Simulation summary

r2SCAN meta-GGA gives La2FeAlO6 [P4/mmm] (remark: doubtful) a net magnetic moment μ of 0.5 Bohr magnetons per atom.

DFT (PBE) predicts that Ta4Cr3Mn5 [P-6m2] has a unit-cell parameter a of 4.837 Å and a lattice parameter c of 7.979 Å.